According to RPBE//rev-vdW-DF2, the reaction SiClOCH3* → SiOCH3* + Cl* on Si-terminated ZrSi2(021) (axes c < a < b) (remark: not checked against measurements) has an energy change of the surface reaction, each species adsorbed on its own of -0.65 eV.

At the rev-vdW-DF2 level, the reaction WCl6* + BH2* → WCl5* + BH2Cl* on W(110) (remark: this method puts whole depositions too far uphill) shows an energy change of the surface reaction, each species adsorbed on its own of -3.15 eV.